{"formula": "gaseous Al(NEtMe)2⁺", "case": "singlet, cation of: bis(ethylmethylamido)aluminium", "xc": "ωB97X-D3(BJ)", "Al Hirshfeld charge [e]": 0.68, "Hirshfeld charge on each ethylmethylamido ligand [e]": 0.16}
{"formula": "gaseous AlH2(OiPr)⁺", "case": "doublet, cation of: dihydrido(isopropoxo)aluminium", "xc": "ωB97X-D3(BJ)", "Al Hirshfeld charge [e]": 0.71, "Hirshfeld charge of each terminal hydrogen attached directly to the central aluminum [e]": -0.10, "net Hirshfeld charge on the OiPr ligand [e]": 0.48, "Hirshfeld N_α − N_β for the Al atom": 0.02, "Hirshfeld spin population on each terminal H atom bonded to the central Al": 0.02, "Hirshfeld spin population on the isopropoxide ligand": 0.93}
{"formula": "gaseous AlOCl2⁺", "case": "singlet, rearranged, cation of: dichlorooxoaluminium", "xc": "ωB97X-D3(BJ)", "Al Hirshfeld charge [e]": 0.92, "O Hirshfeld charge [e]": -0.21, "lowest Hirshfeld (stockholder) charge at any one chlorine centre [e]": 0.01, "most positive Hirshfeld charge on a single Cl atom [e]": 0.29}
{"formula": "gaseous AlMe(OtBu)⁺", "case": "singlet, cation of: (tert-butoxo)(methyl)aluminium", "xc": "ωB97X-D3(BJ)", "Al Hirshfeld charge [e]": 0.97, "methyl ligand Hirshfeld charge q(Me) [e]": 0.05, "net Hirshfeld charge on the OtBu ligand [e]": -0.02}
{"formula": "gaseous AlF2Br⁺", "case": "doublet, cation of: bromodifluoroaluminium", "xc": "ωB97X-D3(BJ)", "Al Hirshfeld charge [e]": 0.94, "Hirshfeld charge on each F atom [e]": -0.23, "Br Hirshfeld charge [e]": 0.52, "Hirshfeld N_α − N_β for the Al atom": 0.03, "integrated spin density on each F atom (Hirshfeld partitioning)": 0.01, "Hirshfeld N_α − N_β for the Br atom": 0.96}
{"formula": "gaseous AlHFCl⁺", "case": "doublet, cation of: chlorofluorohydridoaluminium", "xc": "ωB97X-D3(BJ)", "Al Hirshfeld charge [e]": 0.97, "H Hirshfeld charge [e]": 0.10, "F Hirshfeld charge [e]": -0.21, "Cl Hirshfeld charge [e]": 0.14, "Hirshfeld N_α − N_β for the Al atom": 0.18, "Hirshfeld N_α − N_β for the H atom": 0.39}
{"formula": "gaseous Al(OMe)3⁻", "case": "doublet, anion of: trimethoxoaluminium", "xc": "ωB97X-D3(BJ)", "remark": "the ion is at best metastable", "Al Hirshfeld charge [e]": 0.22, "Hirshfeld charge per OMe ligand [e]": -0.41, "Hirshfeld N_α − N_β for the Al atom": 0.75, "Hirshfeld spin population on each methoxy ligand": 0.08}
{"formula": "gaseous AlMe2(iPr)⁺", "case": "doublet, cation of: isopropyldimethylaluminium", "xc": "ωB97X-D3(BJ)", "Al Hirshfeld charge [e]": 0.69, "q_Hirshfeld per Me ligand [e]": -0.06, "Hirshfeld charge on the isopropyl group [e]": 0.44, "Hirshfeld N_α − N_β for the Al atom": 0.13, "Hirshfeld spin population on each methyl ligand": 0.04, "Hirshfeld spin population on the isopropyl ligand": 0.79}
{"formula": "gaseous AlMe(CF3)", "case": "name: methyl(trifluoromethyl)aluminium", "xc": "ωB97X-D3(BJ)", "Al Hirshfeld charge [e]": 0.43, "methyl ligand Hirshfeld charge q(Me) [e]": -0.15, "Hirshfeld (stockholder) charge of the trifluoromethyl moiety [e]": -0.28, "Hirshfeld N_α − N_β for the Al atom": 0.78, "sum of Hirshfeld atomic spin populations over the methyl ligand": 0.12, "sum of Hirshfeld atomic spin populations over the trifluoromethyl ligand": 0.10}
{"formula": "gaseous AlCl(OH)⁻", "case": "singlet, anion of: chloro(hydroxo)aluminium", "xc": "ωB97X-D3(BJ)", "Al Hirshfeld charge [e]": -0.15, "Cl Hirshfeld charge [e]": -0.47, "Hirshfeld charge on the OH ligand [e]": -0.38}
{"formula": "gaseous AlF3(NHMe2)", "case": "name: (dimethylamine)trifluoroaluminium", "xc": "ωB97X-D3(BJ)", "Al Hirshfeld charge [e]": 0.57, "Hirshfeld charge on each F atom [e]": -0.32, "Hirshfeld charge on the dimethylamine ligand [e]": 0.39}
{"formula": "gaseous AlH(NH2)⁺", "case": "singlet, cation of: amidohydridoaluminium", "xc": "ωB97X-D3(BJ)", "Al Hirshfeld charge [e]": 1.04, "Hirshfeld charge on the terminal H atom bonded to the central Al [e]": -0.03, "Hirshfeld fragment charge of the amide (NH2) ligand [e]": -0.01}